Calculated properties

Task: estimate the r²SCAN+U result for Zn2NpO10P2 (C2/m).
Answer: electrons per atom (filled shells, Zn 3d) 9.9, band centre from the valence band top (filled shells, Zn 3d) -4.33 eV, electrons per atom (filled shells, Np 6d) 1.6, band centre from the valence band top (filled shells, Np 6d) -4.01 eV, electrons per atom (filled shells, Np 5f) 3.6 and band centre from the valence band top (filled shells, Np 5f) -1.75 eV

Q: What does r²SCAN+U give for NaNiInCl6 (P-31c)?
A: The electrons per atom (filled shells, Ni 3d) is 8.3, the band centre from the valence band top (filled shells, Ni 3d) is -2.75 eV, the electrons per atom (filled shells, In 5s) is 0.8, the band centre from the valence band top (filled shells, In 5s) is -6.09 eV, the electrons per atom (filled shells, In 5p) is 1.4 and the electrons per atom (filled shells, Cl 3p) is 5.5.

Q: What does r²SCAN+rVV10 give for NbZr3Te8 (R-3m)?
A: The electrons per atom (filled shells, Zr 4d) is 2.9, the electrons per atom (filled shells, Nb 4d) is 4.2, the band centre from the Fermi level (filled shells, Nb 4d) is -2.69 eV, the electrons per atom (filled shells, Te 5s) is 1.8, the band centre from the Fermi level (filled shells, Te 5s) is -11.18 eV and the electrons per atom (filled shells, Te 5p) is 4.3.

Q: What does r2SCAN give for Au6SnSb (I4/mmm)?
A: The electrons per atom (filled shells, Sb 5s) is 1.9, the band centre from the Fermi level (filled shells, Sb 5s) is -9.43 eV, the electrons per atom (filled shells, Sb 5p) is 3.3 and the band centre from the Fermi level (filled shells, Sb 5p) is -4.36 eV.

Task: estimate the r2SCAN result for Au6Y5La (Cmmm).
Answer: electrons per atom (filled shells, Au 5d) 9.6 and band centre from the Fermi level (filled shells, Au 5d) -5.01 eV

Q: What does r2SCAN give for Y3AuIn2 (P4/mmm)?
A: The electrons per atom (filled shells, In 5p) is 2.3 and the band centre from the Fermi level (filled shells, In 5p) is -2.12 eV.

Q: What does r2SCAN give for Mg2MnTiN4 (P2/m)?
A: The electrons per atom (filled shells, Mn 3d) is 5.0, the band centre from the valence band top (filled shells, Mn 3d) is -3.63 eV, the electrons per atom (filled shells, Ti 3d) is 2.2, the band centre from the valence band top (filled shells, Ti 3d) is -3.66 eV, the electrons per atom (filled shells, N 2p) is 4.5 and the band centre from the valence band top (filled shells, N 2p) is -3.25 eV.

Q: What does r2SCAN give for AuTh3C (Cmcm)?
A: The electrons per atom (filled shells, Th 6d) is 2.7, the band centre from the Fermi level (filled shells, Th 6d) is -1.99 eV, the electrons per atom (filled shells, Th 5f) is 0.5, the band centre from the Fermi level (filled shells, Th 5f) is -1.66 eV, the electrons per atom (filled shells, Au 5d) is 9.4 and the band centre from the Fermi level (filled shells, Au 5d) is -5.18 eV.

Q: What does r²SCAN+rVV10 give for Rb2NpI6 (R-3)?
A: The electrons per atom (filled shells, Rb 4p) is 6.0, the band centre from the valence band top (filled shells, Rb 4p) is -10.09 eV, the electrons per atom (filled shells, Np 6d) is 2.4, the electrons per atom (filled shells, Np 5f) is 4.0, the band centre from the valence band top (filled shells, Np 5f) is -0.60 eV and the electrons per atom (filled shells, I 5p) is 5.3.

Task: estimate the r2SCAN result for Rh5Y2GeB2 (P4/mbm).
Answer: electrons per atom (filled shells, Y 4d) 2.0, band centre from the Fermi level (filled shells, Y 4d) -3.45 eV, electrons per atom (filled shells, Rh 4d) 8.3, band centre from the Fermi level (filled shells, Rh 4d) -3.12 eV, electrons per atom (filled shells, Ge 4s) 1.4 and band centre from the Fermi level (filled shells, Ge 4s) -9.52 eV

Task: estimate the r2SCAN result for Ba4Cd3Tl (I4/mmm).
Answer: electrons per atom (filled shells, Tl 6p) 3.2 and band centre from the Fermi level (filled shells, Tl 6p) -0.86 eV

Task: estimate the r²SCAN+rVV10 result for Np2Tl3RbSe6 (C2/m).
Answer: electrons per atom (filled shells, Np 5f) 3.9, band centre from the valence band top (filled shells, Np 5f) -1.32 eV, electrons per atom (filled shells, Se 4p) 4.5 and band centre from the valence band top (filled shells, Se 4p) -2.28 eV

Task: estimate the r²SCAN+rVV10 result for Hf2BCl2 (R-3m).
Answer: electrons per atom (filled shells, Hf 5d) 2.7, band centre from the Fermi level (filled shells, Hf 5d) -3.37 eV, electrons per atom (filled shells, B 2p) 2.7, band centre from the Fermi level (filled shells, B 2p) -2.40 eV, electrons per atom (filled shells, Cl 3p) 5.3 and band centre from the Fermi level (filled shells, Cl 3p) -5.80 eV

Task: estimate the r²SCAN+U result for CeCr(AsO4)2 (P-3).
Answer: electrons per atom (filled shells, As 4s) 0.5, band centre from the valence band top (filled shells, As 4s) -9.75 eV, electrons per atom (filled shells, As 4p) 1.2, band centre from the valence band top (filled shells, As 4p) -6.08 eV, electrons per atom (filled shells, O 2p) 4.9 and band centre from the valence band top (filled shells, O 2p) -3.82 eV

Q: What does r2SCAN give for N2H10In2B2P4O18 (P-1)?
A: The electrons per atom (filled shells, N 2p) is 4.2, the band centre from the valence band top (filled shells, N 2p) is -6.64 eV, the electrons per atom (filled shells, H 1s) is 0.4, the band centre from the valence band top (filled shells, H 1s) is -6.74 eV, the electrons per atom (filled shells, In 5s) is 0.5 and the band centre from the valence band top (filled shells, In 5s) is -6.20 eV.

Q: What does r²SCAN+U give for Cu3BiCs2F12 (R-3m)?
A: The electrons per atom (filled shells, Cu 3d) is 9.1, the band centre from the valence band top (filled shells, Cu 3d) is -3.18 eV, the electrons per atom (filled shells, F 2p) is 5.7 and the band centre from the valence band top (filled shells, F 2p) is -3.42 eV.

Q: What does r2SCAN give for Sn3InZn4Ba2 (P-4m2)?
A: The electrons per atom (filled shells, Ba 5p) is 6.0, the band centre from the Fermi level (filled shells, Ba 5p) is -13.77 eV, the electrons per atom (filled shells, Zn 3d) is 10, the band centre from the Fermi level (filled shells, Zn 3d) is -7.52 eV, the electrons per atom (filled shells, In 5s) is 1.5 and the band centre from the Fermi level (filled shells, In 5s) is -5.18 eV.

Task: estimate the r2SCAN result for Cu6Zn3Ga2 (C2/m).
Answer: electrons per atom (filled shells, Cu 3d) 9.8, band centre from the Fermi level (filled shells, Cu 3d) -3.33 eV, electrons per atom (filled shells, Zn 3d) 10, band centre from the Fermi level (filled shells, Zn 3d) -7.81 eV, electrons per atom (filled shells, Ga 4s) 1.5 and band centre from the Fermi level (filled shells, Ga 4s) -7.00 eV

Q: What does r2SCAN give for Zn2MgSr2 (Immm)?
A: The electrons per atom (filled shells, Zn 3d) is 10 and the band centre from the Fermi level (filled shells, Zn 3d) is -7.32 eV.

Q: What does r2SCAN give for PtPd4Mo (P2/m)?
A: The electrons per atom (filled shells, Mo 4d) is 5.0, the band centre from the Fermi level (filled shells, Mo 4d) is -3.02 eV, the electrons per atom (filled shells, Pd 4d) is 9.2, the band centre from the Fermi level (filled shells, Pd 4d) is -2.93 eV, the electrons per atom (filled shells, Pt 5d) is 8.9 and the band centre from the Fermi level (filled shells, Pt 5d) is -3.77 eV.

Q: What does r²SCAN+U give for K3Ta2MoO9 (C2/m)?
A: The electrons per atom (filled shells, O 2p) is 4.9 and the band centre from the valence band top (filled shells, O 2p) is -3.51 eV.

Task: estimate the r2SCAN result for Tl6TeO6 (R-3).
Answer: electrons per atom (filled shells, Te 5p) 1.3, band centre from the valence band top (filled shells, Te 5p) -5.08 eV, electrons per atom (filled shells, O 2p) 4.9 and band centre from the valence band top (filled shells, O 2p) -2.38 eV

Task: estimate the r²SCAN+U result for FeGeSbO6 (P4_2nm).
Answer: electrons per atom (filled shells, Fe 3d) 5.6, band centre from the valence band top (filled shells, Fe 3d) -5.77 eV, electrons per atom (filled shells, Ge 4s) 0.6, band centre from the valence band top (filled shells, Ge 4s) -8.19 eV, electrons per atom (filled shells, Ge 4p) 0.9 and band centre from the valence band top (filled shells, Ge 4p) -5.09 eV

Q: What does r2SCAN give for Sr2Ir4ZnSb3 (P-4m2)?
A: The electrons per atom (filled shells, Ir 5d) is 8.4, the band centre from the Fermi level (filled shells, Ir 5d) is -2.73 eV, the electrons per atom (filled shells, Zn 3d) is 10, the band centre from the Fermi level (filled shells, Zn 3d) is -7.24 eV, the electrons per atom (filled shells, Sb 5s) is 1.6 and the band centre from the Fermi level (filled shells, Sb 5s) is -10.50 eV.